Formula & Space group & Theory & Remark & Density of states within about 0.4 eV of the Fermi level [states/eV per atom] \\
\hline
CaAg$_{6}$In$_{6}$ & #12 & PBEsol & - & 0.334 \\
Ti6Ru5Ir & Immm & PBEsol & doubtful: it relaxed to a cell whose proportions differ from the given one's by over 8% & 0.484 \\